1. YSiSe3 (P2_1/c): HSE06 calculated minimum direct energy gap 2.82 eV, calculated E_g (with SOC) 2.71 eV
2. CaCo2Mn4O12 (C2): r²SCAN+U+rVV10 calculated minimum direct energy gap 2.28 eV
3. CsCaBiO3 (P2_1/m): HSE06 calculated minimum direct energy gap 3.72 eV, calculated E_g (with SOC) 3.42 eV, calculated E_g^dir (with SOC) 3.56 eV
4. NaCuAlF6 (P-31c): r²SCAN calculated minimum direct energy gap 1.15 eV
5. Tl2Ag2ZrSe4 (C2/m): HSE06 calculated minimum direct energy gap 1.03 eV, calculated E_g (with SOC) 0.87 eV, calculated E_g^dir (with SOC) 1.00 eV
6. Ba2InO3Cl (P4/nmm): HSE06 calculated minimum direct energy gap 4.10 eV, calculated E_g (with SOC) 3.40 eV
7. Rb2GdGaSi4O12 (C2/c): HSE06 calculated minimum direct energy gap 5.90 eV
8. Nb2NiSe2S4 (C2/m): HSE06 calculated minimum direct energy gap 0.52 eV, calculated E_g (with SOC) 0.08 eV, calculated E_g^dir (with SOC) 0.52 eV
9. Ca3USc2P6 (C2/m): HSE06 calculated minimum direct energy gap 1.51 eV, calculated E_g (with SOC) 1.11 eV, calculated E_g^dir (with SOC) 1.51 eV
10. Fe2VSe3 (P21/m): HSE06 calculated minimum direct energy gap 0.63 eV
11. K3CrO3F3 (R3): HSE06 calculated minimum direct energy gap 4.02 eV, calculated E_g (with SOC) 4.02 eV
12. spinel manganese dioxide: HSE06 calculated minimum direct energy gap 3.30 eV [experiment: MnO2 (β, P42/mnm): band gap 0.26 eV]